Simulation summary

crystal  system  method  remark  φ(r = 0.8 Å)  φ(r = 0.9 Å)  φ(r = 1 Å)
two-atom system of uncharged Rb and Hf in free space  lowest-energy electronic solution found, interaction potential in units of the bare nucleus–nucleus Coulomb energy  scalar-relativistic r2SCAN  not checked against measurements  0.0115  0.00811  0.00577